Calculated properties

monoclinic Hg$_{3}$Ga$_{2}$S$_{6}$ (C2) by r2SCAN => binding energy of a hydrogen-like donor 11.4 meV, orbital radius of a hydrogen-like donor 40.9 Å, static permittivity that screens a point charge 15.5